Computed values

r²SCAN+rVV10 run on a free-standing (011) film of 8 cation layers cut from monoclinic (P21/c) Hf0.5Zr0.5O2, Hf and Zr in alternate planes, 1×2 cell, bare (remark: not checked against measurements) finished: mean cation–anion bond length in cation layer 1 (numbered from the surface, average of the two faces) = 2.070 angstrom, mean cation–anion bond length in cation layer 2 (numbered from the surface, average of the two faces) = 2.128 angstrom, mean cation–anion bond length in cation layer 3 (numbered from the surface, average of the two faces) = 2.131 angstrom, mean cation–anion bond length in cation layer 4 (numbered from the surface, average of the two faces) = 2.136 angstrom